Calculated properties

| formula | symmetry | system | theory | remark | result |
|---|---|---|---|---|---|
| palladium selenide (Pd3Se2) | #63 | (100) surface plane, 7.1 Å film | r²SCAN | - | specific surface energy 0.61 J/m2 |
| hafnium zinc gallium nitride (Hf4ZnGaN2) | #187 | neutral gallium-site vacancy, 32-atom cell, from the pure elements | r²SCAN | - | formation energy E_f 3.14 eV |
| Cu2BeGeTe4 | #82 | neutral germanium self-interstitial, 40-atom cell | GGA-PBEsol | - | computed widest DOS gap near the Fermi level EF 0.371 eV; computed HOMO-LUMO gap 0.000 eV |
| potassium yttrium indium chloride (KYIn2Cl6) | #146 | cadmium substitutional on indium (site 2 of 2), 1 in 6 | HSE | - | computed widest DOS gap near the Fermi level EF 1.552 eV; computed HOMO-LUMO gap 1.149 eV; total magnetic moment per cell 1 μB; maximum local spin moment 0.519 μB |
| palladium tin selenide (PdSnSe4) | #12 | nitrogen substitutional on selenium (next to 2 Pd and 1 Sn), 1 in 24 | r²SCAN | - | total magnetic moment per cell 1 μB; maximum local spin moment 0.745 μB |
| PtCu4Ga | P-3m1 | (11-20) surface, 8.3 Å film | GGA-PBEsol | - | specific surface energy 1.43 J/m2 |
| Ti2WRh intermetallic | #123 | (110) surface plane, 6.6 Å film | HSE | doubtful: it includes the strain energy of another functional's geometry | specific surface energy 2.82 J/m2 |
| PtCu2Ag3 intermetallic | #8 | - | GGA-PBEsol | - | density of states within about 0.4 eV of the Fermi energy 0.332 states/eV per atom; energy relative to the composition-weighted average of PtCu5 and PtAg5 in their C2/m forms 56.98 meV/atom |
| MgLaZnIn2 | I-4m2 | neutral Zn vacancy, 25-atom cell, from the pure elements | SOGGA | doubtful: it includes the strain energy of another functional's geometry | formation energy E_f 1.47 eV |
| AuAsTe | C2/m | (001) surface, 6.6 Å film | HSE12 | doubtful: this k-mesh is coarse for a metal | ionization energy 5.13 eV |
| magnesium hafnium carbide (MgHf2C) | #160 | chlorine substitutional on carbon, 1 in 7 | r²SCAN | - | unit-cell parameter a 3.314 angstrom; c lattice constant 23.34 angstrom; average bond length at the dopant site (6 nearest neighbors) 2.448 angstrom; relative change in volume per atom 1.467 % |
| tantalum titanium carbide (TaTi4C5) | #87 | neutral titanium-site vacancy, 30-atom cell | GGA-PBEsol | - | density of states within about 0.4 eV of the Fermi energy 0.277 states/eV per atom |
| Sc2MoAl3 | R-3m | Hf substituting for Sc, 1 in 16 | rev-vdW-DF2 | - | density of states within about 0.4 eV of the Fermi energy 0.750 states/eV per atom |
| Hg2CdS2Se | #5 | neutral copper in an interstitial position, 24-atom cell | r²SCAN+D3(BJ) | - | computed widest DOS gap near the Fermi level EF 0.745 eV; computed HOMO-LUMO gap 0.000 eV |
| PdAu4Ag3 intermetallic | - | slab cut parallel to the (100) plane, about 10 Å thick ({110} on the underlying tetragonal axes), with Cd for the outermost Ag | GGA-PBEsol | - | vacuum work function 4.66 eV |
| MgTiCu4 | P4/mmm | neutral Cu vacancy (14-fold site), 24-atom cell, from the pure elements | MS1 | doubtful: it includes the strain energy of another functional's geometry | formation energy E_f 1.39 eV |
| NbIr2Co | P4/mmm | Fe substituting for Co, 1 in 8 | GGA-PBEsol | - | density of states within about 0.4 eV of the Fermi energy 0.660 states/eV per atom |
| CaPdIn intermetallic | #157 | gold substitutional on palladium (next to 3 Ca and 6 In), 1 in 9 | HSE | - | substitutional energy 0.51 eV |
| ScMnPt2 | P4/mmm | neutral Mn-on-Sc antisite, 32-atom cell, from the pure elements | r²SCAN | - | formation energy E_f 1.40 eV |
| zirconium carbide (Zr2C) | #166 | (11-20) surface plane, 8.3 Å film | HSE | - | vacuum work function 3.00 eV |
| strontium yttrium gold selenide (SrYAuSe3) | #11 | - | M08-SO | - | computed bandgap 3.22 eV |
| MgBaSiS4 | #11 | - | DD-r²SCANH | - | computed widest DOS gap near the Fermi level EF 4.316 eV; computed HOMO-LUMO gap 4.316 eV |
| InAg2CuP2O8 | #12 | - | HSE | - | enthalpy of formation -1.65 eV per atom |
| calcium aluminum germanide (CaAl3Ge) | #1 | - | GGA-PBEsol | - | unit-cell parameter a 4.240 angstrom; lattice constant b 4.259 angstrom; c lattice constant 6.327 angstrom |
| nickel silicide (Ni17Si) | #12 | middle pair | GGA-PBEsol | - | density of states within about 0.4 eV of the Fermi energy 1.528 states/eV per atom; spin polarization ratio near the Fermi energy -54.78 %; total magnetic moment per cell 16.74 μB; maximum local spin moment 0.643 μB; E_int of the pair (< 0 for attraction) -0.050 eV |
| K2NiF4-type Ca2SiO4(100) slab | - | 8.9 Å film | r²SCAN | - | specific surface energy 1.37 J/m2 |
| lanthanum rhodium phosphide (LaRh2P2) | #69 | arsenic substitutional on phosphorus (4-fold site), 1 in 12 | r²SCAN | - | density of states within about 0.4 eV of the Fermi energy 0.396 states/eV per atom |
| zirconium tin selenide (ZrSnSe4) | #31 | titanium substitutional on zirconium, 1 in 4 | HSE06+D3(BJ) | - | substitutional energy 0.91 eV |
| SnGeBi2Te5 | R3m | S substituting for Te (next to 6 Bi), 1 in 20 | HSE | - | computed widest DOS gap near the Fermi level EF 0.265 eV; computed HOMO-LUMO gap 0.265 eV |
| niobium tungsten vanadium sulfide (Nb2WVS8) | #25 | - | r²SCAN+D3(BJ) | doubtful | spin polarization ratio near the Fermi energy -28.33 % |
| Mg3La2Zn3 intermetallic | #160 | (11-20) surface plane, 7.5 Å film | WC | doubtful: it includes the strain energy of another functional's geometry | specific surface energy 1.16 J/m2 |
| Mo12Ir2PtAl intermetallic | #25 | neutral molybdenum-site vacancy (next to 2 Ir, 10 Mo and 2 Pt), 32-atom cell | r²SCAN | - | avg. 1NN radial relaxation around the defect (+ outward, − inward) -0.050 angstrom; largest displacement of a host atom 0.136 angstrom |